Simulation summary

With DFT-PBEsol, we obtain for matlockite-type BaFCl (P4/nmm) a lowest ω_opt(Γ) (< 0 if imaginary) of 80.44 1/cm.
Calculations on orthorhombic boron phosphide (BP) (Fmm2) with r²SCAN+rVV10 yield a lowest ω_opt(Γ) (< 0 if imaginary) of 286.8 1/cm.
Calculations on Fe2GaSb (P21) with SevenNet-0 (machine-learned potential) yield a lowest ω_opt(Γ) (< 0 if imaginary) of 75.13 1/cm.
Calculations on tetragonal InScYN₃ (I4mm) (-1% biaxial strain in the (100) plane) with DFT-PBE yield a lowest ω_opt(Γ) (< 0 if imaginary) of 90.90 1/cm.
Calculations on rhombohedral ZrPb₄O₆ (R-3c) with SevenNet-l3i5 (machine-learned potential) yield a lowest ω_opt(Γ) (< 0 if imaginary) of -129.7 1/cm.
With MACE-MPA-0 (machine-learned potential), we obtain for rhombohedral Ni₃Ag₂ (R-3m) a lowest ω_opt(Γ) (< 0 if imaginary) of 47.44 1/cm.
With PET-OMat-S (machine-learned potential), we obtain for a 2D slab of molybdenum ditelluride (MoTe₂) a lowest ω_opt(Γ) (< 0 if imaginary) of 114.9 1/cm.
With DFT (LDA), we obtain for galena (lead sulphide) (+1% biaxial strain in the (001) plane, other dimensions held) a lowest ω_opt(Γ) (< 0 if imaginary) of 25.81 1/cm.
With DFT (LDA), we obtain for monoclinic Ti₂ZrPb₃O₉ (Cm) a lowest ω_opt(Γ) (< 0 if imaginary) of 37.51 1/cm.
With DFT-r2SCAN, we obtain for hexagonal Ba₂H₃NS₆ (P-62m) a lowest ω_opt(Γ) (< 0 if imaginary) of -47.67 1/cm.
With DFT-PBE, we obtain for BaSnP2O8 (C2/m) (-4.5% uniaxial strain along [010]) a lowest ω_opt(Γ) (< 0 if imaginary) of -49.85 1/cm, an average ε∞ of 2.908 and a zero-frequency electronic refractive index (directional average) of 1.705.
With DFT-PBE, we obtain for 2H-indium(III) arsenide a lowest ω_opt(Γ) (< 0 if imaginary) of 38.19 1/cm.
Calculations on gallium(III) nitride (GaN) (+3% biaxial strain in the (11-20) plane, other dimensions held) with DFT-PBE yield a lowest ω_opt(Γ) (< 0 if imaginary) of 135.6 1/cm.
With Stillinger-Weber (force field), we obtain for rhombohedral ZnHgSeTe (R3m) (+1% uniaxial strain along [11-20]) a lowest ω_opt(Γ) (< 0 if imaginary) of 56.27 1/cm.
Calculations on half-Heusler CoZrAs with DFT-PBE yield a lowest ω_opt(Γ) (< 0 if imaginary) of 213.2 1/cm.
With DFT-PBEsol, we obtain for TiWC (P3m1) a lowest ω_opt(Γ) (< 0 if imaginary) of 186.0 1/cm.
With PET-MAD-S 1.6 (machine-learned potential), we obtain for tetragonal AuHf₂ (I4/mmm) (-0.75% biaxial strain in the (001) plane) a lowest ω_opt(Γ) (< 0 if imaginary) of 83.88 1/cm.
Calculations on CaCrO4 (I41/amd) (+1.5% biaxial strain in the (001) plane) with DFT-PBE yield a lowest ω_opt(Γ) (< 0 if imaginary) of 85.20 1/cm, an average ε∞ of 3.488, a zero-frequency electronic refractive index (directional average) of 1.867 and an optical anisotropy Δn (ne − no) of 0.124.
With DFT-PBEsol, we obtain for a 2D slab of tantalum(IV) sulfide (TaS₂) (+2% biaxial strain in its plane) a lowest ω_opt(Γ) (< 0 if imaginary) of 214.9 1/cm.
With rev-vdW-DF2, we obtain for MoSSe (P-3m1) a lowest ω_opt(Γ) (< 0 if imaginary) of 26.55 1/cm.
With DFT-PBE, we obtain for trigonal Al₂InSb₃ (P3m1) (+1% uniaxial strain along [1-100]) a lowest ω_opt(Γ) (< 0 if imaginary) of 36.74 1/cm.
With MACE-MPA-0 (machine-learned potential), we obtain for cubic Co₇Ta₄Ge₆ (Im-3m) a lowest ω_opt(Γ) (< 0 if imaginary) of -31.44 1/cm.
With DFT-PBEsol, we obtain for orthorhombic ordered Mg₀.₂₅Zn₀.₇₅O (Amm2) (-3.6% uniaxial strain along [010]) a lowest ω_opt(Γ) (< 0 if imaginary) of 76.09 1/cm.
With MACE-MPA-0 (machine-learned potential), we obtain for WMoO6 (P21/m) a lowest ω_opt(Γ) (< 0 if imaginary) of -127.3 1/cm.